First-principles data

mercury iodide Hg5I2 [C2/m, no. 12] by r²SCAN+rVV10 shifted to the HSE06 gap => calculated onset energy in excess of the band gap Eg 0.58 eV, E_onset (direct absorption, α = 10/μm) 1.63 eV, direct-transition absorption coefficient α(589 nm) 32 per μm, η_max of an ideal 0.5 μm thick solar cell (direct transitions only) 12.9 %
C9H12O4 [P1, no. 1] by r²SCAN+rVV10 => shortest H–O bond length 1.01 Å, shortest C–H bond length 1.08 Å, shortest C–O bond length 1.24 Å, dNN(C–C) 1.34 Å